Computed values

| Formula | Symmetry | Functional | Remark | Result |
|---|---|---|---|---|
| CuDy3S7Si | P6_3 | an optimally tuned hybrid (PBE-based) | 4f levels left out | theoretical excess of the least direct gap over the band gap, by the optimally tuned hybrid 0.24 eV; tuned share of exact exchange at short range 29.5 %; spread of the Wannier function that it's tuned on 2.61 Å² |
| smithsonite (zinc(II) carbonate) | - | an optimally tuned hybrid (PBE-based, with a spin-orbit correction) | - | theoretical excess of the least direct gap over the band gap, by the optimally tuned hybrid 0.98 eV |
| GaInTe3 | Cc | an optimally tuned hybrid (PBE-based, with a spin-orbit correction) | - | theoretical excess of the least direct gap over the band gap, by the optimally tuned hybrid 0.00 eV |
| As2CaMg2 | P-3m1 | an optimally tuned hybrid (PBE-based, with a spin-orbit correction) | - | theoretical excess of the least direct gap over the band gap, by the optimally tuned hybrid 0.59 eV |
| LuInO3 | R-3 | an optimally tuned hybrid (PBE-based, with a spin-orbit correction) | - | theoretical excess of the least direct gap over the band gap, by the optimally tuned hybrid 0.12 eV |
| sinnerite (As4Cu6S9) | - | an optimally tuned hybrid (PBE-based, with a spin-orbit correction) | - | theoretical excess of the least direct gap over the band gap, by the optimally tuned hybrid 0.04 eV |
| Ba2HfO4 | I4/mmm | an optimally tuned hybrid (PBE-based, with a spin-orbit correction) | - | theoretical excess of the least direct gap over the band gap, by the optimally tuned hybrid 0.13 eV |
| beta-niobium(V) oxynitride | - | an optimally tuned hybrid (PBE-based, with a spin-orbit correction) | - | theoretical excess of the least direct gap over the band gap, by the optimally tuned hybrid 0.12 eV |
| Be2CuGaTe4 | I-42m | an optimally tuned hybrid (PBE-based, with a spin-orbit correction) | - | theoretical excess of the least direct gap over the band gap, by the optimally tuned hybrid 0.70 eV |
| As2HgO6 | P-31m | an optimally tuned hybrid (PBE-based, with a spin-orbit correction) | - | theoretical excess of the least direct gap over the band gap, by the optimally tuned hybrid 0.83 eV |
| LaSnSbO6 | P312 | an optimally tuned hybrid (PBE-based, with a spin-orbit correction) | - | theoretical excess of the least direct gap over the band gap, by the optimally tuned hybrid 0.12 eV |
| Be4SeTe3 | P-4m2 | an optimally tuned hybrid (PBE-based, with a spin-orbit correction) | - | theoretical excess of the least direct gap over the band gap, by the optimally tuned hybrid 0.00 eV |
| zinc carbodiimide (ZnCN2) | I-42d | an optimally tuned hybrid (PBE-based, with a spin-orbit correction) | - | theoretical excess of the least direct gap over the band gap, by the optimally tuned hybrid 0.42 eV |
| Cu2ZnSiTe2S2 | C2 | an optimally tuned hybrid (PBE-based, with a spin-orbit correction) | - | theoretical excess of the least direct gap over the band gap, by the optimally tuned hybrid 0.00 eV |
| HgTe4Zn3 | Pmn2_1 | an optimally tuned hybrid (PBE-based, with a spin-orbit correction) | - | theoretical excess of the least direct gap over the band gap, by the optimally tuned hybrid 0.00 eV |
| AlGa2InO6 | C2/c | an optimally tuned hybrid (PBE-based, with a spin-orbit correction) | - | theoretical excess of the least direct gap over the band gap, by the optimally tuned hybrid 0.04 eV |
| yttrium orthoborate (YBO3) | Cmcm | an optimally tuned hybrid (PBE-based, with a spin-orbit correction) | - | theoretical excess of the least direct gap over the band gap, by the optimally tuned hybrid 0.04 eV |
| bromellite (beryllium monoxide) | - | an optimally tuned hybrid (PBE-based) | - | theoretical excess of the least direct gap over the band gap, by the optimally tuned hybrid 0.00 eV; tuned share of exact exchange at short range 36.6 %; spread of the Wannier function that it's tuned on 0.81 Å² |
| AgGa5S8 | P-42m | an optimally tuned hybrid (PBE-based, with a spin-orbit correction) | - | theoretical excess of the least direct gap over the band gap, by the optimally tuned hybrid 0.26 eV |
| Br2HNd | P6_3/mmc | an optimally tuned hybrid (PBE-based) | 4f levels left out | theoretical excess of the least direct gap over the band gap, by the optimally tuned hybrid 0.05 eV; tuned share of exact exchange at short range 32.6 %; spread of the Wannier function that it's tuned on 2.17 Å² |